Simulation summary

Formula  Symmetry  System  experiment  Method  Remark  Result
Sr2Ti3O8  C2/m  -  -  HSE06  -  theoretical least direct gap 4.66 eV
PdW₇Se₁₆  P1  -  -  HSE06  -  theoretical band gap 0.41 eV
PbIn₇Ga₂₄N₃₂  P-43m  -  -  r2SCANh  -  formation energy -0.43 eV/atom
PdCd8Zn7Si16P32  I-4  -  -  r²SCAN  -  volume 20.0 Å³/atom
NdRh2P2  P4/nmm  (102) surface  -  r²SCAN  -  surface energy 1.21 J/m2
Sr₂Pd₆As  C2/m  -  -  r²SCAN  -  volume 19.1 Å³/atom
pyrargyrite silver thioantimonite  R3c  -  optical gap = 1.93 eV (pyrargyrite, single crystal, 300 K, synthetic crystal, absorption edge)  HSE06  -  theoretical least direct gap 2.14 eV; theoretical band gap with spin-orbit coupling 1.45 eV
KNdO₂  R-3m  Cuᵢ defect  -  r²SCAN  4f moments left out  volume that one added Cu atom takes up 4.0 Å³; change of the cell's net moment with one Cu atom added 0.00 μB